DFT results

In0.1875Al0.125Ga0.6875As/Al0.875Ga0.125As on GaAs(001) was studied in HSE06 + spin-orbit coupling, where its electron barrier from In0.1875Al0.125Ga0.6875As into Al0.875Ga0.125As equals 0.221 eV, its hole barrier from In0.1875Al0.125Ga0.6875As into Al0.875Ga0.125As equals 0.515 eV, its computed band gap of In0.1875Al0.125Ga0.6875As equals 1.23 eV and its computed band gap of Al0.875Ga0.125As equals 1.96 eV.

the junction between β-(InxGa1−x)2O3 (x = 0.25) and β-Al0.25In0.25Ga1.5O3 grown on β-In0.5Ga1.5O3(001) was studied in a dielectric-dependent hybrid + spin-orbit coupling, where its electron barrier from β-In0.5Ga1.5O3 into β-Al0.25In0.25Ga1.5O3 equals 0.201 eV, its computed band gap of β-In0.5Ga1.5O3 equals 4.40 eV and its computed band gap of β-Al0.25In0.25Ga1.5O3 equals 4.61 eV.

As measured, the interface of GaSb with AlSb has a conduction band offset of 0.5 eV (in size, superlattice, photoemission) and a valence band offset of 0.4 eV (in size). Within HSE06 + spin-orbit coupling, the junction between AlSb and GaSb grown on AlP0.125Sb0.875(001) is found to have an electron barrier from AlSb into GaSb of -0.340 eV, a hole barrier from AlSb into GaSb of -0.453 eV, a computed band gap of AlSb of 1.40 eV and a computed band gap of GaSb of 0.612 eV.

BiAl0.5Lu0.5O3/KNbO3 on K0.5Na0.5SbO3(001) was studied in a dielectric-dependent hybrid + spin-orbit coupling (remark: this method failed a lab check: barrier for electrons), where its electron barrier from BiAl0.5Lu0.5O3 into KNbO3 equals -0.852 eV.

Within HSE06 + spin-orbit coupling, the junction between InxGa1−xAs (x = 0.5) and Al0.5625Ga0.4375As0.5625Sb0.4375 grown on In0.25Al0.75As(001) is found to have an electron barrier from In0.5Ga0.5As into Al0.5625Ga0.4375As0.5625Sb0.4375 of 0.821 eV, a hole barrier from In0.5Ga0.5As into Al0.5625Ga0.4375As0.5625Sb0.4375 of -0.114 eV, a computed band gap of In0.5Ga0.5As of 0.727 eV and a computed band gap of Al0.5625Ga0.4375As0.5625Sb0.4375 of 1.43 eV.

Si0.5625Ge0.34375Sn0.09375/Si0.5625Ge0.4375 on Si0.5625Ge0.4375(001) was studied in HSE06 + spin-orbit coupling, where its electron barrier from Si0.5625Ge0.34375Sn0.09375 into Si0.5625Ge0.4375 equals 0.00924 eV, its hole barrier from Si0.5625Ge0.34375Sn0.09375 into Si0.5625Ge0.4375 equals 0.208 eV, its computed band gap of Si0.5625Ge0.34375Sn0.09375 equals 0.764 eV and its computed band gap of Si0.5625Ge0.4375 equals 0.981 eV.

Within a dielectric-dependent hybrid + spin-orbit coupling, the junction between β-AlGaO3 and β-AlxIn1−xGaO3 (x = 0.75) grown on β-Al0.25Ga1.75O3(010) is found to have an electron barrier from β-AlGaO3 into β-Al0.75In0.25GaO3 of -0.570 eV, a computed band gap of β-AlGaO3 of 6.19 eV and a computed band gap of β-Al0.75In0.25GaO3 of 5.58 eV.

the junction between AlxGa1−xAs (x = 0.375) and ZnSe grown on GaAs(110) was studied in HSE06 + spin-orbit coupling (remark: this method failed a lab check: barrier for electrons), where its electron barrier from Al0.375Ga0.625As into ZnSe equals -0.303 eV.

the junction between Si1−xGex (x = 0.15625) and Si1−xGex (x = 0.09375) grown on Si(001) was studied in HSE06 + spin-orbit coupling, where its electron barrier from Si0.84375Ge0.15625 into Si0.90625Ge0.09375 equals -0.0175 eV, its hole barrier from Si0.84375Ge0.15625 into Si0.90625Ge0.09375 equals 0.0625 eV, its computed band gap of Si0.84375Ge0.15625 equals 1.00 eV and its computed band gap of Si0.90625Ge0.09375 equals 1.05 eV.

the junction between Zn0.4375Mg0.5625S0.6875Te0.3125 and Zn0.875Cd0.125S0.25Se0.75 grown on GaAs(001) was studied in HSE06 + spin-orbit coupling, where its electron barrier from Zn0.4375Mg0.5625S0.6875Te0.3125 into Zn0.875Cd0.125S0.25Se0.75 equals -0.427 eV, its hole barrier from Zn0.4375Mg0.5625S0.6875Te0.3125 into Zn0.875Cd0.125S0.25Se0.75 equals 0.327 eV, its computed band gap of Zn0.4375Mg0.5625S0.6875Te0.3125 equals 2.40 eV and its computed band gap of Zn0.875Cd0.125S0.25Se0.75 equals 2.30 eV.

the junction between β-(AlxGa1−x)2O3 (x = 0.125) and β-(AlxGa1−x)2O3 (x = 0.375) grown on β-Al0.5In0.25Ga1.25O3(001) was studied in a dielectric-dependent hybrid + spin-orbit coupling, where its electron barrier from β-Al0.25Ga1.75O3 into β-Al0.75Ga1.25O3 equals 0.423 eV, its computed band gap of β-Al0.25Ga1.75O3 equals 5.15 eV and its computed band gap of β-Al0.75Ga1.25O3 equals 5.61 eV.

Within HSE06 + spin-orbit coupling, the junction between ZnxCd1−xSe (x = 0.4375) and Cd0.25Mg0.75S0.4375Se0.5625 grown on Zn0.375Cd0.625Se(001) is found to have an electron barrier from Zn0.4375Cd0.5625Se into Cd0.25Mg0.75S0.4375Se0.5625 of 0.657 eV, a hole barrier from Zn0.4375Cd0.5625Se into Cd0.25Mg0.75S0.4375Se0.5625 of 0.737 eV, a computed band gap of Zn0.4375Cd0.5625Se of 1.67 eV and a computed band gap of Cd0.25Mg0.75S0.4375Se0.5625 of 3.06 eV.

the junction between AlxGa1−xAs (x = 0.6875) and InxAl1−xAs (x = 0.4375) grown on In0.4375Al0.5625As(001) was studied in HSE06 + spin-orbit coupling, where its electron barrier from Al0.6875Ga0.3125As into In0.4375Al0.5625As equals -0.143 eV, its hole barrier from Al0.6875Ga0.3125As into In0.4375Al0.5625As equals 0.0870 eV, its computed band gap of Al0.6875Ga0.3125As equals 1.64 eV and its computed band gap of In0.4375Al0.5625As equals 1.59 eV.

Within HSE06 + spin-orbit coupling, the junction between InxAl1−xP (x = 0.9375) and InxGa1−xAs (x = 0.5) grown on InP(001) is found to have an electron barrier from In0.9375Al0.0625P into In0.5Ga0.5As of -0.379 eV, a hole barrier from In0.9375Al0.0625P into In0.5Ga0.5As of -0.452 eV, a computed band gap of In0.9375Al0.0625P of 1.48 eV and a computed band gap of In0.5Ga0.5As of 0.652 eV.

In0.375Ga0.625As0.9375Sb0.0625/AlAs0.6875Sb0.3125 on In0.375Al0.625As(110) was studied in HSE06 + spin-orbit coupling, where its electron barrier from In0.375Ga0.625As0.9375Sb0.0625 into AlAs0.6875Sb0.3125 equals 0.700 eV, its hole barrier from In0.375Ga0.625As0.9375Sb0.0625 into AlAs0.6875Sb0.3125 equals 0.256 eV, its computed band gap of In0.375Ga0.625As0.9375Sb0.0625 equals 0.647 eV and its computed band gap of AlAs0.6875Sb0.3125 equals 1.60 eV.

Within HSE06 + spin-orbit coupling, the junction between AlxGa1−xN (x = 0.0625) and AlxGa1−xN (x = 0.5625) grown on GaN(0001) is found to have an electron barrier from Al0.0625Ga0.9375N into Al0.5625Ga0.4375N of 0.582 eV, a computed band gap of Al0.0625Ga0.9375N of 3.35 eV and a computed band gap of Al0.5625Ga0.4375N of 4.22 eV.

Within HSE06 + spin-orbit coupling, InAs0.375P0.625/InAs0.9375P0.0625 on In0.875Al0.125As(110) is found to have an electron barrier from InAs0.375P0.625 into InAs0.9375P0.0625 of -0.168 eV, a hole barrier from InAs0.375P0.625 into InAs0.9375P0.0625 of -0.228 eV, a computed band gap of InAs0.375P0.625 of 0.778 eV and a computed band gap of InAs0.9375P0.0625 of 0.382 eV.

Within HSE06 + spin-orbit coupling, the junction between AlAs1−xPx (x = 0.3125) and AlAs1−xPx (x = 0.4375) grown on GaAs(110) is found to have an electron barrier from AlAs0.6875P0.3125 into AlAs0.5625P0.4375 of -0.0379 eV, a hole barrier from AlAs0.6875P0.3125 into AlAs0.5625P0.4375 of 0.0442 eV, a computed band gap of AlAs0.6875P0.3125 of 1.98 eV and a computed band gap of AlAs0.5625P0.4375 of 1.99 eV.

the junction between Hg0.25Mg0.75Se0.75Te0.25 and In0.1875Al0.8125As0.375Sb0.625 grown on GaSb(110) was studied in HSE06 + spin-orbit coupling (remark: this method failed a lab check: barrier for electrons), where its electron barrier from Hg0.25Mg0.75Se0.75Te0.25 into In0.1875Al0.8125As0.375Sb0.625 equals 0.805 eV.

Within HSE06 + spin-orbit coupling, the junction between Zn0.625Cd0.375S0.8125Se0.1875 and ZnxCd1−xS (x = 0.5) grown on Zn0.5Cd0.5S(001) is found to have an electron barrier from Zn0.625Cd0.375S0.8125Se0.1875 into Zn0.5Cd0.5S of -0.0818 eV, a hole barrier from Zn0.625Cd0.375S0.8125Se0.1875 into Zn0.5Cd0.5S of 0.180 eV, a computed band gap of Zn0.625Cd0.375S0.8125Se0.1875 of 2.50 eV and a computed band gap of Zn0.5Cd0.5S of 2.60 eV.

Within HSE06 + spin-orbit coupling, the junction between GaAs1−xSbx (x = 0.6875) and AlAs1−xSbx (x = 0.5625) grown on GaSb(001) is found to have an electron barrier from GaAs0.3125Sb0.6875 into AlAs0.4375Sb0.5625 of 0.472 eV, a hole barrier from GaAs0.3125Sb0.6875 into AlAs0.4375Sb0.5625 of 0.530 eV, a computed band gap of GaAs0.3125Sb0.6875 of 0.300 eV and a computed band gap of AlAs0.4375Sb0.5625 of 1.30 eV.

Within HSE06 + spin-orbit coupling, the junction between In0.0625Al0.1875Ga0.75As0.1875Sb0.8125 and AlxGa1−xSb (x = 0.1875) grown on Al0.5625Ga0.4375Sb(001) is found to have an electron barrier from In0.0625Al0.1875Ga0.75As0.1875Sb0.8125 into Al0.1875Ga0.8125Sb of 0.240 eV, a hole barrier from In0.0625Al0.1875Ga0.75As0.1875Sb0.8125 into Al0.1875Ga0.8125Sb of -0.0497 eV, a computed band gap of In0.0625Al0.1875Ga0.75As0.1875Sb0.8125 of 0.554 eV and a computed band gap of Al0.1875Ga0.8125Sb of 0.745 eV.

Within HSE06 + spin-orbit coupling, the junction between GaAs and In0.0625Al0.3125Ga0.625As grown on GaAs(001) is found to have an electron barrier from GaAs into In0.0625Al0.3125Ga0.625As of 0.188 eV, a hole barrier from GaAs into In0.0625Al0.3125Ga0.625As of 0.154 eV, a computed band gap of GaAs of 1.30 eV and a computed band gap of In0.0625Al0.3125Ga0.625As of 1.65 eV.

the junction between KNbO3 and LaxY1−xScO3 (x = 0.5) grown on KNbO3(001) was studied in a dielectric-dependent hybrid + spin-orbit coupling (remark: this method failed a lab check: barrier for electrons), where its electron barrier from KNbO3 into La0.5Y0.5ScO3 equals 3.23 eV.